Computed values

Within DFT (LDA), the (100) surface plane of Ca1 Rb1 Sb1 [#129] (8.0 Å film) (remark: doubtful: it includes the strain energy of another functional's geometry) is found to have an E_surf of 0.56 J m⁻².
The (110) surface plane of Pb1 Sr3 Te4 [#123] (6.6 Å film) was studied in r²SCAN+rVV10, where its E_surf equals 0.38 J m⁻².
Within DFT (r2SCAN), the (100) surface of AgAl [P4/mmm] (4.3 Å film) is found to have an E_surf of 1.03 J m⁻².
Within PET-MAD-S 1.6 (machine-learned potential), the (0001) surface plane of Ca2 Mg4 Zn1 [#166] (7.4 Å film) is found to have an E_surf of 0.70 J m⁻².
The (001) surface plane of Mg1 Pd2 [#62] (12.2 Å film) was studied in PET-OMat-S (machine-learned potential), where its E_surf equals 1.28 J m⁻².
Within SG4, the (10-10) surface plane of Mg1 Pb2 Se3 [#164] (3.6 Å film) (remark: doubtful: it includes the strain energy of another functional's geometry) is found to have an E_surf of 0.50 J m⁻².
Within hybrid DFT (HSE06), the (010) surface plane of Ga2 Hg1 Se2 [#12] (9.3 Å film) (remark: doubtful: it includes the strain energy of another functional's geometry) is found to have an E_surf of 0.48 J m⁻².
The (110) surface plane of Ru5 Ta4 Zn1 [#123] (4.5 Å film) was studied in DFT (LDA) (remark: doubtful: it includes the strain energy of another functional's geometry), where its E_surf equals 2.65 J m⁻².
The (11-20) surface plane of C40 titanium disilicide [#180] (6.2 Å film) was studied in vdW-DF2 (remark: doubtful: it includes the strain energy of another functional's geometry), where its E_surf equals 1.43 J m⁻².
Within hybrid DFT (HSE06), the (100) surface plane of Au3 Cu4 Rh1 [#12] (10.0 Å film) (remark: doubtful: it includes the strain energy of another functional's geometry) is found to have an E_surf of 1.39 J m⁻².
The (110) surface plane of ordered Sr₀.₅Ca₂.₅Zn₂ [#123] (10.4 Å film) was studied in DFT (r2SCAN), where its E_surf equals 0.61 J m⁻².
Within r²SCAN+SOC, the (110) surface plane of Al3 Cu1 Pd4 [#123] (10.7 Å film) (remark: doubtful: it includes the strain energy of another functional's geometry) is found to have an E_surf of 1.40 J m⁻².